DFT results

According to PBEsol+SOC, the BaIrNiCu(11-20) surface (R3m) (4.2 Å thick) has a surface energy σ of 1.4 J/m2.
At the MS-B86bl level, the TiIrAl2(100) surface (I-4m2) (7.8 Å thick) (remark: doubtful: it includes the strain energy of another functional's geometry) shows a surface energy σ of 1.9 J/m2.
According to DFT-r2SCAN, the FeNi6(10-11) surface (R-3) (12.3 Å thick) has a surface energy σ of 2.6 J/m2.
According to r2SCAN+SOC, the Hf6In2N(0001) surface (P-3m1) (10.2 Å thick) (remark: doubtful: it includes the strain energy of another functional's geometry) has a surface energy σ of 1.9 J/m2.
According to DFT-r2SCAN, the Heusler TaCo2Ga(110) surface (6.2 Å thick) (remark: doubtful: it includes the strain energy of another functional's geometry) has a surface energy σ of 2.6 J/m2.
According to DFT-r2SCAN, the La3Ni4Si2(010) surface (C2/m) (8.0 Å thick) has a surface energy σ of 1.4 J/m2.
According to DFT-HSE06, the AgZnGa(110) surface (I4mm) (12.2 Å thick) (remark: doubtful: it includes the strain energy of another functional's geometry) has a surface energy σ of 0.4 J/m2.
According to DFT-PBEsol, the V4Mo5(110) surface (C2/m) (3.7 Å thick) has a surface energy σ of 3.3 J/m2.
According to SevenNet-0 (machine-learned potential), the YbPtGe(001) surface (Pnma) (7.4 Å thick) has a surface energy σ of 1.1 J/m2.
According to mBEEF, the PtSeTe(010) surface (P2_1/m) (7.8 Å thick) (remark: doubtful: it includes the strain energy of another functional's geometry) has a surface energy σ of 0.8 J/m2.
According to DFT-r2SCAN, the Au3InGaSb(100) surface (P2_1/m) (7.7 Å thick) has a surface energy σ of 0.7 J/m2.
According to DFT-r2SCAN, the NaSO2Br(010) surface (P2_1/m) (5.5 Å thick) has a surface energy σ of 0.1 J/m2.
According to DFT-r2SCAN, the NaYTl2Cl6(10-10) surface (R-3) (8.7 Å thick) has a surface energy σ of 0.3 J/m2.
At the HISS level, the Ru4Rh(10-11) surface (P-3m1) (9.3 Å thick) (remark: doubtful: it includes the strain energy of another functional's geometry) shows a surface energy σ of 3.4 J/m2.
At the DFT-PBEsol level, the SrGeOSe2(100) surface (P2_12_12_1) (9.3 Å thick) shows a surface energy σ of 0.5 J/m2.
At the r2SCAN+D3(BJ)-ATM level, the Ra2TeF2(100) surface (I4/mmm) (6.6 Å thick) shows a surface energy σ of 1.0 J/m2.
At the DFT-PBEsol level, the ordered In0.8Ga0.2P(100) surface (I-4m2) (6.1 Å thick) shows a surface energy σ of 0.8 J/m2.
At the DFT (LDA) level, the YZn4Ga2(110) surface (Cmmm) (11.6 Å thick) (remark: doubtful: it includes the strain energy of another functional's geometry) shows a surface energy σ of 1.6 J/m2.
According to r2SCAN+rVV10, the K5AuCl4(010) surface (C2/m) (4.4 Å thick) has a surface energy σ of 0.3 J/m2.
According to DFT-PBEsol, the MgHg2Te3(010) surface (Imm2) (20.6 Å thick) has a surface energy σ of 0.2 J/m2.
At the DFT (LDA) level, the Mg2Sc2Co(110) surface (I4/mmm) (8.8 Å thick) (remark: doubtful: it includes the strain energy of another functional's geometry) shows a surface energy σ of 1.2 J/m2.
At the DFT-PBEsol level, the ordered Cd0.6Hg0.4Se0.2Te0.8(11-20) surface (R3m) (4.5 Å thick) shows a surface energy σ of 0.2 J/m2.
According to HISS, the (110) surface of TaNbCrFe (P4mm) (4.3 Å film) (remark: doubtful: it includes the strain energy of another functional's geometry) has a surface energy σ of 2.2 J/m2.
According to DFT-r2SCAN, the CoNbGe2(100) surface (P4/nmm) (9.2 Å thick) has a surface energy σ of 1.9 J/m2.